Calculated properties

| compound | symmetry | case | method | V/N [A^3/atom] |
|---|---|---|---|---|
| Na2AuCoO4 | Cm | - | HSE | 14.3 |
| orthorhombic Hg₄SSeTe₂ | Amm2, orthorhombic | - | OFR2 | 31.0 |
| rhombohedral LiAuH₂ | R3̄m, rhombohedral | - | LDA | 9.7 |
| rhombohedral Ir₄P₄Te₃S | R3, rhombohedral | - | HSE | 17.5 |
| cubic ordered Ba₀.₂₅Sr₀.₇₅O | Pm3̄m, cubic | - | GGA-PBEsol | 17.9 |
| Cu2InGaTe4 | I-4 | - | r²SCAN | 28.8 |
| tetragonal ordered Sr₀.₅Ca₀.₅O | P4/mmm, tetragonal | at 6 GPa | GGA-PBEsol | 14.6 |
| monoclinic TaSnPtS₆ | Cm, monoclinic | - | r²SCAN+rVV10 | 21.0 |